We ran r²SCAN+rVV10 on C13H21Cl2FN2Pd (P-1) and found that its average volume of nitrogen atoms by Bader partitioning is 8.1 Å³, its average volume of hydrogen atoms by Bader partitioning is 6.3 Å³, its average volume of palladium atoms by Bader partitioning is 20.2 Å³, its average volume of carbon atoms by Bader partitioning is 9.6 Å³, its average volume of chlorine atoms by Bader partitioning is 29.5 Å³ and its average volume of fluorine atoms by Bader partitioning is 16.8 Å³.
When La2GeS5 (P21/c) is calculated with r2SCAN meta-GGA, the average volume of lanthanum atoms by Bader partitioning is 20.9 Å³, the average volume of germanium atoms by Bader partitioning is 12.6 Å³ and the average volume of sulfur atoms by Bader partitioning is 27.5 Å³.
When Ag2MnSnSe4 (Pmn21) is calculated with r²SCAN+rVV10, the average volume of silver atoms by Bader partitioning is 23.6 Å³, the average volume of manganese atoms by Bader partitioning is 15.5 Å³, the average volume of tin atoms by Bader partitioning is 21.3 Å³ and the average volume of selenium atoms by Bader partitioning is 32.1 Å³.
When Hf2Rh3Zn2 (C2/m) is calculated with r2SCAN meta-GGA, the average volume of hafnium atoms by Bader partitioning is 13.0 Å³, the average volume of rhodium atoms by Bader partitioning is 19.5 Å³ and the average volume of zinc atoms by Bader partitioning is 13.9 Å³.
When Mg2AgAl3 (P63/mmc) is calculated with r2SCAN meta-GGA, the average volume of magnesium atoms by Bader partitioning is 6.9 Å³, the average volume of silver atoms by Bader partitioning is 32.0 Å³ and the average volume of aluminum atoms by Bader partitioning is 20.8 Å³.
When Na2Cu(SeO4)2 (P-1) is calculated with r²SCAN+U, the average volume of sodium atoms by Bader partitioning is 8.9 Å³, the average volume of copper atoms by Bader partitioning is 12.0 Å³, the average volume of selenium atoms by Bader partitioning is 8.1 Å³ and the average volume of oxygen atoms by Bader partitioning is 16.9 Å³.
We ran r²SCAN+rVV10 on C16H24Br2O8 (P-1) and found that its average volume of carbon atoms by Bader partitioning is 8.3 Å³, its average volume of hydrogen atoms by Bader partitioning is 5.9 Å³, its average volume of oxygen atoms by Bader partitioning is 15.8 Å³ and its average volume of bromine atoms by Bader partitioning is 32.7 Å³.
When Sr2CrNpO6 (P-1) is calculated with r²SCAN+U, the average volume of strontium atoms by Bader partitioning is 16.4 Å³, the average volume of chromium atoms by Bader partitioning is 7.7 Å³, the average volume of neptunium atoms by Bader partitioning is 14.4 Å³ and the average volume of oxygen atoms by Bader partitioning is 13.3 Å³.
We ran r2SCAN meta-GGA on Sc4MnRu3 (I4/mmm) and found that its average volume of scandium atoms by Bader partitioning is 10.5 Å³, its average volume of manganese atoms by Bader partitioning is 19.2 Å³ and its average volume of ruthenium atoms by Bader partitioning is 24.6 Å³.
When CrRhTe4 (P2/m) is calculated with r²SCAN+rVV10, the average volume of chromium atoms by Bader partitioning is 12.1 Å³, the average volume of rhodium atoms by Bader partitioning is 17.6 Å³ and the average volume of tellurium atoms by Bader partitioning is 30.1 Å³.
We ran r2SCAN meta-GGA on TmAsS (Pnma) and found that its average volume of thulium atoms by Bader partitioning is 14.1 Å³, its average volume of arsenic atoms by Bader partitioning is 21.6 Å³ and its average volume of sulfur atoms by Bader partitioning is 24.0 Å³.
When Co8RuS8 (Fm-3m) is calculated with r2SCAN meta-GGA, the average volume of cobalt atoms by Bader partitioning is 10.6 Å³, the average volume of ruthenium atoms by Bader partitioning is 14.2 Å³ and the average volume of sulfur atoms by Bader partitioning is 17.3 Å³.
We ran r²SCAN+U+rVV10 on C7H13FeNO9 (P-1) and found that its average volume of nitrogen atoms by Bader partitioning is 13.2 Å³, its average volume of hydrogen atoms by Bader partitioning is 2.7 Å³, its average volume of iron atoms by Bader partitioning is 9.7 Å³, its average volume of carbon atoms by Bader partitioning is 8.1 Å³ and its average volume of oxygen atoms by Bader partitioning is 16.6 Å³.
When Na2Sb5O3(SCN)2F9 (P-1) is calculated with r²SCAN+rVV10, the average volume of fluorine atoms by Bader partitioning is 14.7 Å³.
We ran r2SCAN meta-GGA on MgIn2HfO6 (R3) and found that its average volume of magnesium atoms by Bader partitioning is 4.8 Å³, its average volume of indium atoms by Bader partitioning is 12.0 Å³, its average volume of hafnium atoms by Bader partitioning is 10.0 Å³ and its average volume of oxygen atoms by Bader partitioning is 13.7 Å³.
When Ca2ScPd4Ga3 (P-4m2) is calculated with r2SCAN meta-GGA, the average volume of calcium atoms by Bader partitioning is 14.2 Å³, the average volume of scandium atoms by Bader partitioning is 11.8 Å³, the average volume of palladium atoms by Bader partitioning is 24.6 Å³ and the average volume of gallium atoms by Bader partitioning is 18.4 Å³.